Calculated properties

Compound; Space group; Case; Method; Remark; Result
Rb2TlInO4; P2/m; -; r2SCAN+D3(BJ)-ATM; -; electron effective mass m* 0.31 m0
tetragonal Ga3B2As5; I-4m2; constrained to the Al3B2As5 lattice; r2SCAN+rVV10; -; calculated minimum direct energy gap 0.473 eV
orthorhombic Au4AgSn3; Pmm2; +1% uniaxial deformation along [001]; optB88-vdW; doubtful: it relaxed to a cell whose proportions differ from the given one's by over 8%; "D(E) averaged from about 0.2 eV below to about 0.2 eV above EF 0.380 states/eV per atom; strain energy per atom 0.162 meV atom⁻¹; σ (uniaxial, tension positive) 0.094 GPa"
triclinic Cd2Mg3ZnS6; P1; -; MACE-MPA-0 (machine-learned potential); -; lowest zone-center optical phonon frequency (negative if imaginary) 54.08 cm^-1
MgCu2-type CaAl2; -; -; GGA-PBEsol; -; "electron-phonon coupling strength λ 0.329; electronic MFP λe (T = 300 K) 11.39 nm"
BaMgGaSn2; I-4m2; -; TASK; -; D(E) averaged from about 0.2 eV below to about 0.2 eV above EF 0.414 states/eV per atom
hexagonal ScRhSi; P-62m; -; LDA; -; calculated energy band gap 0.00 eV
tetragonal Ni2AgZn; P4/mmm; -; GGA-PBEsol; -; "c13 163.3 GPa; c33 172.2 GPa; c44 109.4 GPa; Voigt-Reuss-Hill Poisson ratio ν_VRH 0.376; longitudinal acoustic velocity (polycrystalline average) 4.829 km s⁻¹; transverse wave speed cT in a polycrystalline solid 2.150 km s⁻¹"